F6GaLiTl2 (space group P-3m1, No. 164), Ga_{Tl}[0], 30-atom simulation cell, with respect to the elemental phases
functional: r2SCAN
ΔEf: 1.05 eV

Fe8Si (space group I4/mmm), (101) surface, 12.5 Å film
functional: PBEsol
surface energy σ: 3.40 J/m2

Zr6MnSn2 (space group P-62m), neutral Zr-on-Sn antisite, 27-atom cell
functional: HSE06
D(E) averaged from about 0.4 eV below to about 0.4 eV above EF: 0.810 states/eV per atom

Mn2Ga2AlIn (space group Amm2)
functional: r2SCAN
remark: doubtful
bulk modulus B: 58 GPa

As2NiSr (space group C2/c, No. 15)
functional: r2SCAN
D(E) averaged from about 0.4 eV below to about 0.4 eV above EF: 0.394 states/eV per atom

Ti2NbC2N (space group I4mm), (110) surface, 13.0 Å film
functional: HSE06
D(E) averaged from about 0.2 eV below to about 0.2 eV above EF: 0.282 states/eV per atom

Cd3O7Zn4 (space group Cm, No. 8), Al_{Zn} (site 3 of 4), 1 in every 12 substituted
functional: r2SCAN
lattice parameter along the a axis: 5.761 Å
unit-cell edge length b: 3.326 Å
lattice parameter c: 19.82 Å
average distance from the impurity site to the 4 nearest atoms: 1.811 Å
volume change per atom: -0.441 %

Cd5HgO6 (space group C2/m, No. 12), (010) facet, d_slab = 5.0 Å
functional: PBEsol
surface energy σ: 1.40 J/m2

Pd3S2 (space group R32, No. 155), (10-11) facet, d_slab = 17.5 Å
functional: TM
computed bandgap energy: 0.00 eV

BaCo2Ga5 (space group Immm, No. 71), (010) facet, d_slab = 17.2 Å
functional: N12
E_vac − EF: 3.35 eV

Cs2F5NbORb (space group I4mm, No. 107)
functional: r2SCAN
computed bandgap energy: 0.00 eV

manganese disulfide (MnS2), Fe_{Mn} in a sheet, 8.33% Fe doping
functional: r²SCAN+rVV10
E_vac − EF: 6.01 eV

AuIn2Pd5 (space group I4/mmm, No. 139), In_{Pd}[0] (next to 4 In and 8 Pd), 32-atom simulation cell, with respect to the elemental phases
functional: PET-OMat-S (machine-learned potential)
ΔEf: -0.52 eV

Co3Fe2Pt5 (space group P4/mmm, No. 123), (110) facet, d_slab = 3.8 Å
functional: PBEsol
⟨dNN⟩: 2.478 Å
extent of the slab's atomic coordinates along the surface normal: 1.866 Å
shortest interatomic distance: 2.345 Å

Al3Pt3Ti2 (space group Pmmn, No. 59)
functional: PBEsol
D(E) averaged from about 0.4 eV below to about 0.4 eV above EF: 0.663 states/eV per atom
isotropic shear modulus μ (Hill approximation): 73.18 GPa
polycrystalline Young's modulus (Hill): 191.5 GPa
highest Γ-point phonon frequency of the simulation cell: 336.1 cm⁻¹
VRH Poisson's ratio: 0.309
polycrystalline P-wave velocity: 5.019 km s⁻¹

ordered CdSe0.75Te0.25 (space group Amm2, No. 38)
functional: HISS
computed largest eigenvalue gap in the neighborhood of the Fermi level: 1.510 eV
computed HOMO-LUMO gap: 1.510 eV

MgTiAuAg (space group F-43m)
functional: PBEsol
wavenumber of the lowest-lying optical phonon at the Brillouin zone centre (negative if imaginary): 85.78 cm⁻¹

InGa2Al4N7 (space group R3m), neutral Al vacancy (site 3 of 4), 42-atom cell, from the pure elements
functional: mBEEF
remark: doubtful: it includes the strain energy of another functional's geometry
ΔEf: 8.58 eV

B4N3P (space group Amm2, No. 38), Se_{P}, 1 in every 8 substituted
functional: PBEsol
substitution energy E_sub: 3.16 eV

Hf3S2SeTe3 (space group R3), sheet, 4 layers
functional: HSE06+D3(BJ)
remark: doubtful: the run may have ended in a false, metastable or unconverged electronic or spin state
computed Eg^dir: 0.916 eV

Fe3PdTi4 (space group P4/mmm, No. 123), V_{Fe}[0] (site 3 of 3), 32-atom simulation cell, with respect to the elemental phases
functional: LDA
remark: doubtful: it includes the strain energy of another functional's geometry
ΔEf: 1.73 eV

AcNaTe2 (space group R-3m, No. 166), (11-20) facet, d_slab = 4.7 Å
functional: N12-SX
remark: doubtful: it includes the strain energy of another functional's geometry
surface energy σ: 0.44 J/m2

Pd2InSb (space group P21/c), (001) surface, 6.1 Å film
functional: HSE06
E_vac − EF: 4.30 eV

CHf3N4Zr2 (space group I4/mmm, No. 139)
functional: PET-OMAD-S (machine-learned potential)
ΔEf: -1.79 eV per atom

La2MgY (space group I-4m2, No. 119), (100) facet, d_slab = 9.9 Å
functional: PBEsol
D(E) averaged from about 0.2 eV below to about 0.2 eV above EF: 1.595 states/eV per atom

Au2RhSc (space group P4/mmm, No. 123), Zr_{Sc}, 1 in every 8 substituted
functional: r2SCAN
lattice parameter along the a axis: 3.984 Å
lattice parameter c: 4.194 Å
average distance from the impurity site to the 12 nearest atoms: 2.868 Å
volume change per atom: 0.630 %

gallium tantalate (GaTaO4) (space group C2/m, No. 12), (110) facet, d_slab = 3.6 Å
functional: PBEsol
VBM depth below vacuum: 7.32 eV

Au7Ca (space group Fm-3m, No. 225), V_{Au}[0] (next to 12 Au), gold-rich, 32 atoms/cell
functional: PBEsol
ΔEf: 0.79 eV

cobalt aluminide (CoAl) (space group P3m1, No. 156), (11-20) facet, d_slab = 4.0 Å
functional: HSE06
remark: doubtful: it includes the strain energy of another functional's geometry
surface energy σ: 1.55 J/m2

Al2In3N3P2 (space group Cm, No. 8), (010) facet, d_slab = 7.2 Å
functional: r2SCAN
E_vac − E_CBM: 4.10 eV

Fe4CoPt3 (space group I4/mmm), (100) surface, 7.5 Å film
functional: HSE06
computed bandgap energy: 0.00 eV

PdTa (space group P4/mmm, No. 123), (110) facet, d_slab = 7.9 Å
functional: PBEsol
surface energy σ: 2.69 J/m2